DFT results

HSE06 hybrid DFT gives CuAl3 in C2/m a heat of formation of -0.05 eV per atom.